DFT results

trigonal C2Hf2Mo3Ti (P3m1)
functional: PBEsol
DOS near EF (about ±0.2 eV): 1.049 states/eV per atom

monoclinic CdPd2 (C2/m)
functional: BEEF-vdW
DOS near EF (about ±0.2 eV): 0.388 states/eV per atom

hexagonal Cl3Pu (P63/m)
functional: SCAN+rVV10
remark: doubtful
DOS near EF (about ±0.2 eV): 1.331 states/eV per atom
spin polarisation in the vicinity of the Fermi level: 100 %

orthorhombic AsHgP (I212121)
functional: r²SCAN
DOS near EF (about ±0.2 eV): 0.088 states/eV per atom

BaNi2Si (Pmmn)
functional: r²SCAN
DOS near EF (about ±0.2 eV): 0.444 states/eV per atom

tetragonal ordered LaAs0.8Sb0.2 (I4/mmm), +1.5% (001) biaxial strain
functional: SCAN
DOS near EF (about ±0.2 eV): 0.052 states/eV per atom

cubic CoCuRu6 (Pm-3), lattice fixed to that of Ru6CoAg
functional: PBEsol
DOS near EF (about ±0.2 eV): 1.358 states/eV per atom
spin polarisation in the vicinity of the Fermi level: 5.52 %
largest atomic spin magnetic moment: 1.343 Bohr magnetons

cubic In2Rh (Fm-3m)
functional: r²SCAN
DOS near EF (about ±0.2 eV): 0.493 states/eV per atom
⟨vF⟩: 8.877 10⁵ m/s
GH: 31.49 GPa
VRH Young's modulus: 86.02 GPa
C11: 148.3 GPa
C12: 85.91 GPa

tetragonal InPd5Zr (P4/mmm)
functional: rSCAN
DOS near EF (about ±0.2 eV): 0.198 states/eV per atom

hexagonal N2WZn (P63mc), under 10 GPa
functional: mBEEF
DOS near EF (about ±0.2 eV): 0.021 states/eV per atom

TaW7 (Immm)
functional: HSE06
DOS near EF (about ±0.2 eV): 0.279 states/eV per atom

tetragonal AgCoTi6 (I4/mmm)
functional: r2SCAN-L
DOS near EF (about ±0.2 eV): 1.116 states/eV per atom

tetragonal BiCuSb (I4mm)
functional: HSE06+D3(BJ)
remark: doubtful
DOS near EF (about ±0.2 eV): 0.373 states/eV per atom
⟨vF⟩: 11.07 10⁵ m/s

orthorhombic AlCo2Cu2Ir (Imm2)
functional: r2SCAN+rVV10
remark: doubtful: the average over energy may be far from the value at the Fermi level itself, and can even change the other way
DOS near EF (about ±0.2 eV): 0.701 states/eV per atom

tetragonal Cu3Fe (I4/mmm)
functional: r2SCAN+rVV10
DOS near EF (about ±0.2 eV): 0.507 states/eV per atom
⟨vF⟩: 4.743 10⁵ m/s
spin polarisation in the vicinity of the Fermi level: -46.54 %
largest atomic spin magnetic moment: 3.116 Bohr magnetons

Mg2Zr2Sc (I4/mmm)
functional: r²SCAN
DOS near EF (about ±0.2 eV): 0.871 states/eV per atom
GH: 33.98 GPa
VRH Young's modulus: 86.58 GPa
C11: 103.9 GPa
C12: 38.77 GPa
C13: 51.04 GPa

tetragonal Al4Co5Ge (P4/mmm)
functional: HSE06
DOS near EF (about ±0.2 eV): 0.221 states/eV per atom
spin polarisation in the vicinity of the Fermi level: 12.47 %
largest atomic spin magnetic moment: 0.985 Bohr magnetons

hexagonal MnTiZr6 (P-6m2)
functional: SCAN+rVV10
DOS near EF (about ±0.2 eV): 0.997 states/eV per atom
spin polarisation in the vicinity of the Fermi level: 29.67 %
largest atomic spin magnetic moment: 3.995 Bohr magnetons

Co2Ni2GeSi (P4mm)
functional: LDA
DOS near EF (about ±0.2 eV): 1.204 states/eV per atom
largest atomic spin magnetic moment: 0.001 Bohr magnetons

tetragonal LiPt8 (I4/mmm)
functional: WC
DOS near EF (about ±0.2 eV): 1.020 states/eV per atom

tetragonal Ta8V (I4/mmm), lattice fixed to that of VMo8
functional: HSE03
DOS near EF (about ±0.2 eV): 1.004 states/eV per atom

tetragonal CeCoNiP2 (P4/nmm)
functional: r²SCAN
DOS near EF (about ±0.2 eV): 0.507 states/eV per atom

NbRh4Al (F-43m)
functional: LDA
DOS near EF (about ±0.2 eV): 0.821 states/eV per atom

tetragonal La4O3 (I4/mmm)
functional: PBEsol
DOS near EF (about ±0.2 eV): 0.706 states/eV per atom